threefold-coordinated Ga with a dangling bond, bonded to two As and one O, near the interface of Al2O3 on the cation-terminated In0.5Ga0.5As(001) surface, 0.5 Å into the In0.5Ga0.5As from interface 2, the lower cation-terminated (001) face of In0.5Ga0.5As against Al2O3, total charge 0, reaction: Ga• + H2 → Ga-H + H
functional: r2SCAN
remark: one path at one site in one model; the released atom ends up bonded, not free; the end is hardly a minimum; only H's modes are counted; not checked against measurements
ZPE(TS) − ZPE(initial state), H isotope: -0.091 eV
ΔZPE of the forward barrier for D: -0.065 eV
ΔZPE of the reverse barrier with hydrogen: -0.055 eV
ΔE_ZPE,rev (D): -0.039 eV
ΔE_ZPE (reaction, H): -0.036 eV
difference in zero-point energy between products and reactants, with deuterium: -0.026 eV

Si4O5N2/Si(001), Si dangling bond (backed by three Si, a model of the Pb1 centre) near the interface, 1.0 Å into the Si from interface 2, total charge -1, reaction: Si-H + H in a bond of the channel → bare Si + H2
functional: r2SCAN
remark: one path at one site in one model; the bonds that change differ from those named; only H's modes are counted; the same calculation in HSE06 missed its lab check
ZPE(TS) − ZPE(initial state), H isotope: -0.121 eV
ΔZPE of the forward barrier for D: -0.085 eV
ΔZPE of the reverse barrier with hydrogen: -0.085 eV
ΔE_ZPE,rev (D): -0.060 eV
ΔE_ZPE (reaction, H): -0.036 eV
difference in zero-point energy between products and reactants, with deuterium: -0.026 eV

Si_3≡C• defect near the interface of SiO2 on the polar faces of 4H-SiC, 0.8 Å into the 4H-SiC from interface 2, the C face, (000-1), of 4H-SiC against SiO2, total charge 0, reaction: C• + HF → C-F + H
functional: r2SCAN
remark: one path at one site in one model; only H's modes are counted; not checked against measurements
ZPE(TS) − ZPE(initial state), H isotope: -0.229 eV
ΔZPE of the forward barrier for D: -0.162 eV
ΔZPE of the reverse barrier with hydrogen: 0.014 eV
ΔE_ZPE,rev (D): 0.010 eV
ΔE_ZPE (reaction, H): -0.242 eV
difference in zero-point energy between products and reactants, with deuterium: -0.171 eV

N dangling bond (backed by three Ga) near the interface of Si3N4 on the polar faces of GaN, 0.8 Å into the GaN from interface 2, the N face, (000-1), of GaN against Si3N4, total charge 0, reaction: N-H → bare N + H on a nearby anion
functional: r2SCAN
remark: one path at one site in one model; only H's modes are counted; not checked against measurements
ZPE(TS) − ZPE(initial state), H isotope: -0.151 eV
ΔZPE of the forward barrier for D: -0.107 eV
ΔZPE of the reverse barrier with hydrogen: -0.147 eV
ΔE_ZPE,rev (D): -0.104 eV
ΔE_ZPE (reaction, H): -0.004 eV
difference in zero-point energy between products and reactants, with deuterium: -0.003 eV

regular O atom near the a-HfO2/a-In3GaZn2O8 interface, 3.4 Å into the amorphous HfO2 from interface 1, total charge +1, reaction: among the atoms of O-H, a step that breaks O-H and forms Zn-O and O-H
functional: r2SCAN
remark: one path at one site in one model; a more direct path may be much lower; may include a change elsewhere in the stack; only H's modes are counted; not checked against measurements
ZPE(TS) − ZPE(initial state), H isotope: -0.141 eV
ΔZPE of the forward barrier for D: -0.100 eV
ΔZPE of the reverse barrier with hydrogen: -0.146 eV
ΔE_ZPE,rev (D): -0.104 eV
ΔE_ZPE (reaction, H): 0.005 eV
difference in zero-point energy between products and reactants, with deuterium: 0.004 eV

V_O near the m-HfO2(001)/a-SiO2 interface, 2.2 Å into the amorphous SiO2 from interface 1, total charge 0, reaction: Si-Si + H2O → Si-OH + H-Si
functional: r2SCAN
remark: one path at one site in one model; a route with other bond changes is lower; an end point may not be fully relaxed; may include a change elsewhere in the stack; only H's modes are counted; not checked against measurements
ZPE(TS) − ZPE(initial state), H isotope: -0.137 eV
ΔZPE of the forward barrier for D: -0.097 eV
ΔZPE of the reverse barrier with hydrogen: -0.075 eV
ΔE_ZPE,rev (D): -0.053 eV
ΔE_ZPE (reaction, H): -0.062 eV
difference in zero-point energy between products and reactants, with deuterium: -0.044 eV

an O vacancy near the interface of SiO2 on Si0.75Ge0.25(001) strained to Si, 0.9 Å into the Si0.75Ge0.25 from interface 1, total charge 0, reaction: Si-Si + H2 → Si-H + H-Si
functional: r2SCAN
remark: one path at one site in one model; the reactants have a lower arrangement; only H's modes are counted; not checked against measurements
ZPE(TS) − ZPE(initial state), H isotope: -0.020 eV
ΔZPE of the forward barrier for D: -0.014 eV
ΔZPE of the reverse barrier with hydrogen: -0.080 eV
ΔE_ZPE,rev (D): -0.056 eV
ΔE_ZPE (reaction, H): 0.060 eV
difference in zero-point energy between products and reactants, with deuterium: 0.042 eV

regular Hf-O bond near the interface of HfO2/nitrided SiO2 on Si(001), 1.1 Å into the amorphous SiO2 from interface 2, the first interface of SiO2 with HfO2, total charge 0, reaction: Hf-O + H2O → Hf-OH + H-O
functional: r2SCAN
remark: one path at one site in one model; the end is hardly a minimum; no saddle lies above both ends; only H's modes are counted, with one too many at the saddle; not checked against measurements
ZPE(TS) − ZPE(initial state), H isotope: 0.001 eV
ΔZPE of the forward barrier for D: 0.000 eV
ΔZPE of the reverse barrier with hydrogen: 0.008 eV
ΔE_ZPE,rev (D): 0.006 eV
ΔE_ZPE (reaction, H): -0.008 eV
difference in zero-point energy between products and reactants, with deuterium: -0.005 eV

near-interface oxygen vacancy in a-HfO2/a-InGa3Zn2O8, 0.2 Å into the amorphous HfO2 from interface 1, total charge +1, reaction: H in the O vacancy → the vacancy + H on a nearby anion
functional: r2SCAN
remark: one path at one site in one model; only H's modes are counted; not checked against measurements
ZPE(TS) − ZPE(initial state), H isotope: -0.067 eV
ΔZPE of the forward barrier for D: -0.047 eV
ΔZPE of the reverse barrier with hydrogen: -0.189 eV
ΔE_ZPE,rev (D): -0.134 eV
ΔE_ZPE (reaction, H): 0.122 eV
difference in zero-point energy between products and reactants, with deuterium: 0.086 eV

ordinary silicon-silicon bond near the boundary between nitridated SiO2 and the Si(001) surface, 1.2 Å into the Si from interface 1, total charge +1, reaction: Si-H-Si → Si-Si + H on a nearby anion
functional: r2SCAN
remark: one path at one site in one model; only H's modes are counted; not checked against measurements
ZPE(TS) − ZPE(initial state), H isotope: -0.027 eV
ΔZPE of the forward barrier for D: -0.019 eV
ΔZPE of the reverse barrier with hydrogen: -0.180 eV
ΔE_ZPE,rev (D): -0.127 eV
ΔE_ZPE (reaction, H): 0.153 eV
difference in zero-point energy between products and reactants, with deuterium: 0.108 eV

regular O atom near the a-HfO2/a-In2O3 interface, 4.2 Å into the amorphous In2O3 from interface 2, total charge +1, reaction: O-H → H on another O, sought towards the channel's middle
functional: r2SCAN
remark: one path at one site in one model; an end point may not be fully relaxed; may include a change elsewhere in the stack; the path dips below its end; the reactants have a lower arrangement; only H's modes are counted; not checked against measurements
ZPE(TS) − ZPE(initial state), H isotope: -0.136 eV
ΔZPE of the forward barrier for D: -0.097 eV
ΔZPE of the reverse barrier with hydrogen: -0.139 eV
ΔE_ZPE,rev (D): -0.098 eV
ΔE_ZPE (reaction, H): 0.003 eV
difference in zero-point energy between products and reactants, with deuterium: 0.002 eV

threefold-coordinated Ga with a dangling bond, bonded to two As and one O, near the interface of Al2O3 on the Ga-terminated GaAs(001) surface, 0.8 Å into the GaAs from interface 1, the upper cation-terminated (001) face of GaAs against Al2O3, total charge 0, reaction: Ga• + H2O → Ga-OH + H
functional: r2SCAN
remark: one path at one site in one model; the released atom ends up bonded, not free; an end point may not be fully relaxed; the path dips below its start; the products have a lower arrangement; only H's modes are counted, with one too many at the saddle; not checked against measurements
ZPE(TS) − ZPE(initial state), H isotope: -0.089 eV
ΔZPE of the forward barrier for D: -0.063 eV
ΔZPE of the reverse barrier with hydrogen: 0.022 eV
ΔE_ZPE,rev (D): 0.016 eV
ΔE_ZPE (reaction, H): -0.111 eV
difference in zero-point energy between products and reactants, with deuterium: -0.079 eV

an O vacancy near the interface of amorphous SiO2 on amorphous InGaZnO4, 2.2 Å into the amorphous InGaZnO4 from interface 2, total charge +2, reaction: H in the O vacancy + H on a nearby anion → the vacancy + H2
functional: r2SCAN
remark: one path at one site in one model; the reactants have a lower arrangement; only H's modes are counted; not checked against measurements
ZPE(TS) − ZPE(initial state), H isotope: -0.100 eV
ΔZPE of the forward barrier for D: -0.071 eV
ΔZPE of the reverse barrier with hydrogen: -0.018 eV
ΔE_ZPE,rev (D): -0.013 eV
ΔE_ZPE (reaction, H): -0.082 eV
difference in zero-point energy between products and reactants, with deuterium: -0.058 eV

regular O atom near the a-HfO2/a-InGaZnO4 interface, 5.6 Å into the amorphous HfO2 from interface 2, total charge +1, reaction: among the atoms of O-H, a step that breaks O-H and forms Zn-O, Hf-O, Hf-H and O-H
functional: r2SCAN
remark: one path at one site in one model; a more direct path may be much lower; only H's modes are counted; not checked against measurements
ZPE(TS) − ZPE(initial state), H isotope: -0.140 eV
ΔZPE of the forward barrier for D: -0.099 eV
ΔZPE of the reverse barrier with hydrogen: -0.131 eV
ΔE_ZPE,rev (D): -0.093 eV
ΔE_ZPE (reaction, H): -0.008 eV
difference in zero-point energy between products and reactants, with deuterium: -0.006 eV

Si dangling bond back-bonded to three Si atoms near the Al2O3/Si(001) interface, 0.5 Å into the Si from interface 2, the lower (001) face of Si against Al2O3, total charge 0, reaction: Si• + HF → Si-F + H
functional: r2SCAN
remark: one path at one site in one model; the released atom ends up bonded, not free; an end point may not be fully relaxed; more than one step, with one saddle converged; the path dips below its end; the products have a lower arrangement; only H's modes are counted, with one too many at the saddle; not checked against measurements
ZPE(TS) − ZPE(initial state), H isotope: -0.148 eV
ΔZPE of the forward barrier for D: -0.105 eV
ΔZPE of the reverse barrier with hydrogen: -0.047 eV
ΔE_ZPE,rev (D): -0.033 eV
ΔE_ZPE (reaction, H): -0.101 eV
difference in zero-point energy between products and reactants, with deuterium: -0.071 eV

near-interface oxygen vacancy in a-Al2O3/a-InGa3Zn2O8, 1.2 Å into the amorphous Al2O3 from interface 1, total charge +2, reaction: H in the O vacancy + H on a nearby anion → the vacancy + H2
functional: r2SCAN
remark: one path at one site in one model; may include a change elsewhere in the stack; only H's modes are counted; not checked against measurements
ZPE(TS) − ZPE(initial state), H isotope: -0.160 eV
ΔZPE of the forward barrier for D: -0.113 eV
ΔZPE of the reverse barrier with hydrogen: -0.065 eV
ΔE_ZPE,rev (D): -0.046 eV
ΔE_ZPE (reaction, H): -0.095 eV
difference in zero-point energy between products and reactants, with deuterium: -0.067 eV

dangling bond on a silicon atom with two nitrogen and one oxygen nearest neighbors, in the vicinity of the Si2N2O/Si(001) interface, 3.4 Å into the amorphous Si2N2O from interface 2, total charge 0, reaction: Si-H + NH3 → Si-NH2 + H2
functional: r2SCAN
remark: one path at one site in one model; the bonds that change differ from those named; only H's modes are counted; not checked against measurements
ZPE(TS) − ZPE(initial state), H isotope: -0.187 eV
ΔZPE of the forward barrier for D: -0.132 eV
ΔZPE of the reverse barrier with hydrogen: -0.029 eV
ΔE_ZPE,rev (D): -0.021 eV
ΔE_ZPE (reaction, H): -0.157 eV
difference in zero-point energy between products and reactants, with deuterium: -0.111 eV